{"formula": "monoclinic HfO2", "sg": "P21/c", "case": "Os on Hf's site, net spin 0 μB at charge -2 and 1 μB at charge -3", "xc": "r²SCAN", "remark": "a lower electronic state was found; one charge is never the lowest (negative U); such values missed their lab check", "relaxation energy (charge -2, from the geometry of charge -3) [eV]": 2.05}
{"formula": "α-cristobalite SiO₂(101) with 4.9 Q³ silanols/nm²", "case": "O atom (in H5HfO3Si; bonded to H and Hf; accepting an H bond from O; one of 2 alike) of the adsorbed product of the step Hf-O-H* + SiH3(NiPr2) → Hf-O-SiH3* + HNiPr2 (earlier: HfCl4 binds at O-H and loses Cl as HCl, then H2O replaces the grafted group's Cl with OH, releasing HCl (three times)), θ = 0.61 nm⁻²", "xc": "PBEsol ΔSCF on r2SCAN+rVV10 geometries", "remark": "its lab check passed, but had no case like this; the product may have lower forms", "core-level O 1s binding energy (from the vacuum level of the adsorbate-free surface, calibrated to one measured line) [eV]": 537.71, "core-level O 1s binding-energy shift (relative to the substrate's own line) [eV]": -0.23}